Simulation summary

monoclinic Ga₂Lu₂SiGe₃O₁₄ in C2/m, monoclinic | DFT (r2SCAN) (remark: doubtful: the cell and its end members may not have kept one structure) | mixing energy relative to Lu₄SiGe₃O₁₄ and Ga₄SiGe₃O₁₄ in the R3̄m structure: -4.713 meV/atom
LuGa3SiGe3O14 in C2/m | PBEsol0 (remark: doubtful: it includes the strain energy of another functional's geometry) | mixing energy relative to Lu₄SiGe₃O₁₄ and Ga₄SiGe₃O₁₄ in the R3̄m structure: -0.571 meV/atom